Calculated properties

Mo1 Nb1 S6 W1, 2D slab / DFT-LDA / WF 6.1 eV
RuPd4AlI2, sheet, +1% biaxial strain in its plane / GGA-PBE / WF 4.8 eV
Cu2Sb2Se5, sheet, -2% biaxial strain in its plane / GGA-PBE / WF 4.9 eV
Cl1 In1 P1 Ta1, 2D slab / rSCAN / WF 4.4 eV
SnTiSe4, sheet / AM05 / WF 5.6 eV
Hf1 S4 V1, 2D slab, +1.6% in-plane uniaxial strain perpendicular to the shortest lattice vector, other dimensions fixed / GGA-PBE / WF 5.9 eV
Nb3WS4Se4, sheet, +3% uniaxial strain in its plane, at right angles to a shortest lattice vector, other dimensions held / DFT-LDA (remark: doubtful) / WF 5.8 eV
Hf1 Se4 V1, 2D slab, isotropic in-plane strain of +1% / DFT-LDA / WF 5.6 eV
NiFePBr, sheet, -0.8% uniaxial strain in its plane, at right angles to a shortest lattice vector / GGA-PBEsol (remark: doubtful) / WF 4.8 eV
germanium diselenide (GeSe2), 2D slab / rev-vdW-DF2 / WF 5.6 eV
La1 Lu1 Te6, 2D slab / DFT-LDA (remark: doubtful) / WF 5.1 eV
Al1 Te4 V1, 2D slab / GGA-PBEsol (remark: not the ground state) / WF 4.9 eV
Hf2S2SeTe, sheet / GGA-PBEsol (remark: doubtful) / WF 4.9 eV
O6 Re1 W1, 2D slab, in the WMoO6 lattice / GGA-PBE (remark: doubtful) / WF 5.7 eV
Mo1 Re1 S4, 2D slab, uniaxial Δa/a0 = +1% at fixed transverse dimensions, with a the shortest lattice vector / GGA-PBEsol / WF 4.5 eV
S1 Se3 Sn1 Ti1, 2D slab / HSE06 hybrid DFT / WF 6.0 eV
Se1 Te1 Zn2, 2D slab / HSE06 hybrid DFT (remark: doubtful: this k-mesh is coarse for a metal) / WF 4.6 eV
NbSSe, sheet / r2SCAN meta-GGA (remark: doubtful) / WF 5.7 eV
Au1 Ga1 Se1 Te1, 2D slab / GGA-PBE (remark: doubtful) / WF 4.7 eV
HfSnSe2Te2, sheet, +1.2% biaxial strain in its plane / GGA-PBEsol / WF 5.7 eV
S1 Ta1 Te1, 2D slab, isotropic in-plane strain of +4% / GGA-PBE (remark: doubtful) / WF 4.3 eV
S1 Se1 Ti1, 2D slab / GGA-PBE / WF 5.5 eV
Hf1 Se4 W1, 2D slab / GGA-PBE (remark: doubtful) / WF 5.0 eV
Nb1 S4 V1, 2D slab / DFT-LDA (remark: doubtful) / WF 6.1 eV